Computed values

Q: What does DFT-HSE06 give for a (101)-oriented surface of tetragonal FeBi2 (I4/mcm) (6.5 Å film)?
A: The magnetic moment per atom is 0.98 μ_B/atom.

Q: What does DFT-PBEsol give for monoclinic CaBiTe2Br (C2/m)?
A: The V/N is 35.0 Å³ per atom.

Q: What does PET-OMat-S (machine-learned potential) give for a V_Ca (q = 0) center in orthorhombic CaAuBi (Cmc2_1) (24-atom cell, from the pure elements)?
A: The E_form is 2.39 eV.

Q: What does SevenNet-0 (machine-learned potential) give for SrLa7 (Immm)?
A: The enthalpy of formation is 0.05 eV atom⁻¹.